Calculated properties

ωB97M-V//ωB97X-D3(BJ) run on SH⁻ loss from HfH₃(SH)⁻ to form HfH₃ in the gas phase (remark: not checked against measurements) finished: dissociation energy D_0 = 2.82 eV
ωB97M-V//r2SCAN+rVV10 run on β-Si3N4(0001) with 6.0 OH and 6.0 NH per nm², reaction OH* + aniline → NHPh* + H2O, 1.50 nm² cell (remark: r2SCAN+rVV10 missed its lab check on barriers; the slab has a lower form) finished: E_a from the adsorbed state = 2.62 eV, saddle-point energy relative to the isolated reactants = 1.82 eV
r2SCAN run on amorphous In-Ga-Zn oxide (In:Ga:Zn = 1:3:6), O atom (bonded to 1 In, 1 Ga and 1 Zn; 3.73 Å from the defect) at an O vacancy holding one H (charge -1; as H on metal; the missing O was bonded to 1 Ga and 2 Zn; nearest metals Ga at 1.5 Å, Zn at 1.7 Å, Zn at 1.8 Å, Zn at 2.7 Å and Ga at 3.3 Å) (remark: such values missed their lab check; a learned potential made the glass; metals trap two of the electrons, and in HSE06 such forms are almost never as stable as charge +1) finished: ¹⁷O C_Q = 4.82 MHz, η (EFG) = 0.46
r2SCAN + T-matrix and Boltzmann transport run on wurtzite AlN, point defect Sr_Al, charge -1, no free-carrier scattering, averaged over directions (remark: this method missed its lab check on dopants that give free carriers; the defect's scattering is probably a little low) finished: κ_L at room temperature with 1 × 10¹⁷ defects/cm³ = 341 W/(m K), 300 K lattice thermal conductivity at a defect density of 1E18 cm-3 = 322 W/(m K), κ_L at room temperature with 1 × 10¹⁹ defects/cm³ = 249 W/(m K), phonon thermal conductivity at room temperature and a defect density of 1 × 10²⁰ cm⁻³ = 115 W/(m K), phononic thermal conductivity at room temperature with 1 × 10²¹ defects per cubic centimetre = 33.0 W/(m K)
r2SCAN run on F dopant at the O site of amorphous In-Zn-O with cation ratio In:Zn = 1:2, Fermi level at the conduction band minimum, against ½F2 and ½O2 (remark: a learned potential made the glass; not checked against measurements; the sites that gave a value needn't be typical; some sites trap no further electrons; some of its traps are shallow in r2SCAN, and may ionise in a larger cell) finished: std. dev. of formation energy over sites, q = -1 = 0.55 eV
PBEsol ΔSCF on r2SCAN+rVV10 geometries run on dried amorphous SiO₂ surface with strained, exposed Si and a free OH density of 1.4 nm⁻², F atom (in FXe; bonded to Xe; accepting an H bond from O) of reacted XeF2 (split into FXe (on O) and F (on Si)), coverage 0.69 per nm² (remark: not checked against measurements; one small patch, and a learned potential made the glass; the surface is metastable, as it has a lower form; other products may be lower) finished: F 1s XPS chemical shift referenced to the F atom bonded to Xe in the free XeF₂ molecule = -1.13 eV
r2SCAN ΔSCF on HSE06 geometries run on HfO₂-on-SiO₂ dielectric stack on the (110) surface of silicon, O atom (bonded to 2 Si at 1.59 Å with an angle of 146°; 1.9 Å into the amorphous SiO2 from the SiO2/HfO2 interface nearest the channel's upper face) in a stack (remark: atoms' shifts narrowly missed their lab check; one small model of the interface) finished: O 1s core-level shift relative to the mean binding energy inside the amorphous SiO₂ on the channel's top face = 0.33 eV
r2SCAN+rVV10 run on TiN(111), with a full layer of NH in the places of the next N, reaction N-H* + TiCl4 → N-TiCl3* + HCl (first ligand exchange), 0.93 nm² cell (remark: not checked against measurements) finished: E_ads of the unreacted molecule (negative = bound) = -1.14 eV, ΔE_rxn from the separated reactants to the separated products = -0.52 eV, reaction energy from separated reactants to separated products, best site found = -0.82 eV, energy of the adsorbed products relative to the separated reactants, before desorption = -0.95 eV, energy required to desorb the gaseous product = 0.43 eV
transition-state theory on optB88-vdW//r2SCAN+rVV10 run on hydroxylated m-ZrO₂(1̄11) with 4.5 × 10¹⁴ bridging OH/cm², reaction MoCp2H2 → MoH(C5H5)2* + H* (MoCp2H2 = bis(cyclopentadienyl)dihydridomolybdenum), 1.33 nm² cell, gas at 10 Pa (remark: r2SCAN+rVV10 missed its lab check on sticking probabilities; includes a rearrangement of the surface; the product can fall back, so it assumes a further step that takes 1 s; with estimated vibrations) finished: common logarithm of the net per-site reaction rate in s⁻¹ at 150 °C, competition from other reactions ignored = -15.1, common logarithm of the net per-site reaction rate in s⁻¹ at 250 °C, competition from other reactions ignored = -12.5, common logarithm of the net per-site reaction rate in s⁻¹ at 350 °C, competition from other reactions ignored = -12.1, common logarithm of the net per-site reaction rate in s⁻¹ at 450 °C, competition from other reactions ignored = -12.3
HSE06 (partly with r2SCAN force constants) + T-matrix and Boltzmann transport run on 3C-SiC, point defect Sn_Si, neutral, 1e20 defects/cm³, 300 K, relaxation-time approximation (remark: the same calculation in r2SCAN missed its lab check; may not be converged in the phonon mesh; from a small supercell, whose images affect the defect strongly) finished: frequency below which phonons carry 50% of the heat = 2.8 THz, phonon MFP at 50% thermal conductivity accumulation = 560 nm
PBE0-D3(BJ)//ωB97X-D3(BJ) run on gas-phase dissociative ionization e⁻ + AlMe2(NCO) → AlMe2⁺ + NCO + 2 e⁻ (remark: not checked against measurements) finished: thermochemical onset at 0 K = 11.52 eV
PBE0-D3(BJ)//ωB97X-D3(BJ) run on the gas-phase dissociative electron attachment e⁻ + Zr(tBu)Cl3 → ZrCl3 + tBu⁻ (remark: not checked against measurements) finished: thermochemical onset at 0 K = 2.78 eV
PBEsol run on ferroelectric orthorhombic (Pca2_1) Hf₀.₅Zr₀.₅O₂ with 3.12% uncompensated oxygen vacancies (per O site), (111) film at +2% biaxial strain, one quasi-random Hf16Zr16O62 cell, single domain, axis 1 the long one and 3 along the polarization as counted from fluorite (remark: not checked against measurements) finished: stiffness coefficient C11 = 313 GPa, stiffness coefficient C22 = 353 GPa, stiffness coefficient C33 = 333 GPa, stiffness coefficient C23 = 108 GPa, stiffness coefficient C13 = 88 GPa, stiffness coefficient C12 = 116 GPa
RPBE//r2SCAN+rVV10 run on H-terminated Si(001)-(2×1) except at the reaction site, reaction Br* + H* → HBr(g) (recombinative desorption) at the two atoms of one dimer (Si-Br and Ge-H), 2.36 nm² cell (remark: r2SCAN+rVV10 missed its lab check on barriers; no saddle was found) finished: activation energy E_a = 2.09 eV
rev-vdW-DF2//r2SCAN+rVV10 run on clean Mo(110), bis(ethylbenzene)molybdenum adsorbed on a full inhibitor layer of aniline (bound by aniline → C6H6N* + ½ H2; 2.6 per nm²), less one molecule per cell,, 1.54 nm² cell (remark: not checked against measurements; a structure isn't fully relaxed) finished: non-dissociative adsorption energy (negative if bound) = -1.16 eV
ωB97M-V without VV10//ωB97X-D3(BJ) run on gaseous tBuSH, name: tert-butanethiol (remark: not checked against measurements) finished: electronic contribution to the mean static polarizability = 11.0 Å3